According to r2SCAN, ScHfC2 (space group P4/nmm) has a mass density of 8.15 g/cm3, an energy above the convex hull of competing phases of 144 meV per atom, an energy of cohesion of 7.10 eV per atom and an electronic density of states at the Fermi level N(EF) of 0.45 per eV per atom. According to r2SCAN, LaSnZn (space group #187) has a mass density of 6.76 g/cm3, an energy of cohesion of 3.61 eV per atom and an electronic density of states at the Fermi level N(EF) of 0.56 per eV per atom. According to r2SCAN, B2Ir4NiPtSc2 (space group #127) (spin polarization neglected) has a mass density of 14.20 g/cm3, an energy of cohesion of 6.62 eV per atom and an electronic density of states at the Fermi level N(EF) of 0.724 per eV per atom. According to PBE, BeMgN4Si2 (space group #82) has a mass density of 3.13 g/cm3 and an energy of cohesion of 5.52 eV per atom. At the r2SCAN level, CsNZn (space group #63) shows a mass density of 3.89 g/cm3, an energy above the convex hull of competing phases of 62 meV per atom and an energy of cohesion of 2.39 eV per atom. At the r²SCAN+rVV10 level, AgAsSe2 (space group #160) shows a mass density of 6.11 g/cm3, an energy above the convex hull of competing phases of 96 meV per atom and an energy of cohesion of 2.95 eV per atom. According to rev-vdW-DF2, RbI (rubidium iodide) (space group #140) has a mass density of 2.54 g/cm3. In the lab, RbI (cubic, Fm-3m) shows a density of 3.55 g/cm³ (298 K). According to PBE, TaOs2Be (space group Fm-3m) has a mass density of 16.75 g/cm3, an energy of cohesion of 7.36 eV per atom and an electronic density of states at the Fermi level N(EF) of 0.71 per eV per atom. According to PBEsol, HfNiS2 (space group #156) has a mass density of 7.68 g/cm3 and an electronic density of states at the Fermi level N(EF) of 0.05 per eV per atom. At the r²SCAN+U level, monoclinic iron phosphate shows a mass density of 2.99 g/cm3 and an energy above the convex hull of competing phases of 8 meV per atom. As measured, it has a density of 3.049 g/cm³ (γ, crystal structure). According to PBEsol, Li3O13Sb5 (space group #146) has a mass density of 5.08 g/cm3. At the PBE level, Gd3S5 (space group #1) shows a mass density of 5.86 g/cm3 and an energy of cohesion of 5.23 eV per atom.